First-principles data

r²SCAN+rVV10 run on Cs2HgI6Pd [I4/mmm] finished: density ρ = 5.44 g/cm^3, energy above the lowest-energy combination of other phases = 1 meV per atom, crystal binding energy relative to isolated atoms = 2.47 eV/atom
r²SCAN run on AsMg6N2Sb [Fm-3m] finished: density ρ = 3.93 g/cm^3, energy above the lowest-energy combination of other phases = 10 meV per atom, crystal binding energy relative to isolated atoms = 3.34 eV/atom
r²SCAN run on InLiO4Zn2 [Pc] finished: density ρ = 5.35 g/cm^3, energy above the lowest-energy combination of other phases = 36 meV per atom, crystal binding energy relative to isolated atoms = 4.04 eV/atom
r²SCAN run on Ni4BeB4 [P-4m2] finished: density ρ = 6.60 g/cm^3, crystal binding energy relative to isolated atoms = 5.44 eV/atom, DOS(EF) = 0.41 per eV per atom
r²SCAN+rVV10 run on InLiSe4Sn [I-4] finished: density ρ = 4.83 g/cm^3, energy above the lowest-energy combination of other phases = 25 meV per atom, crystal binding energy relative to isolated atoms = 3.40 eV/atom
r²SCAN+rVV10 run on Sr2YSbO6 [Fm-3m] finished: density ρ = 5.63 g/cm^3, energy above the lowest-energy combination of other phases = 50 meV per atom, crystal binding energy relative to isolated atoms = 5.78 eV/atom
r²SCAN run on Nb2O7W [I-4m2] finished: density ρ = 5.95 g/cm^3, crystal binding energy relative to isolated atoms = 6.61 eV/atom, DOS(EF) = 0.305 per eV per atom
PBEsol run on Zr3Se4 [Cmmm] finished: density ρ = 6.51 g/cm^3, DOS(EF) = 0.50 per eV per atom
r²SCAN+rVV10 run on aluminium orthovanadate (AlVO4) [P2/c] finished: density ρ = 4.34 g/cm^3, energy above the lowest-energy combination of other phases = 33 meV per atom, crystal binding energy relative to isolated atoms = 6.20 eV/atom
r²SCAN run on CaO5SiSn [C2/c] finished: density ρ = 4.52 g/cm^3, energy above the lowest-energy combination of other phases = -3 meV per atom, crystal binding energy relative to isolated atoms = 5.78 eV/atom; vs experimental value: density 4.3 g/cm³ (malayaite)
r²SCAN+rVV10 run on BaBiCdP [P4/nmm] finished: density ρ = 6.95 g/cm^3, energy above the lowest-energy combination of other phases = 46 meV per atom, crystal binding energy relative to isolated atoms = 3.14 eV/atom, DOS(EF) = 0.07 per eV per atom
r²SCAN run on Sn2Tc [I4/m] finished: density ρ = 9.28 g/cm^3, crystal binding energy relative to isolated atoms = 4.25 eV/atom, DOS(EF) = 0.405 per eV per atom
r²SCAN+rVV10 run on N2ScTa [P63/mmc] finished: density ρ = 9.89 g/cm^3, crystal binding energy relative to isolated atoms = 7.48 eV/atom, DOS(EF) = 0.007 per eV per atom
rev-vdW-DF2 run on lead bromoiodide (PbIBr) [P-6m2] finished: density ρ = 6.64 g/cm^3
r²SCAN run on RaSi [Cmcm] finished: density ρ = 6.20 g/cm^3, energy above the lowest-energy combination of other phases = 4 meV per atom, crystal binding energy relative to isolated atoms = 3.41 eV/atom, DOS(EF) = 0.26 per eV per atom
r²SCAN run on AcPtSn [P-62m] finished: density ρ = 11.62 g/cm^3, energy above the lowest-energy combination of other phases = -31 meV per atom, crystal binding energy relative to isolated atoms = 5.24 eV/atom, DOS(EF) = 0.28 per eV per atom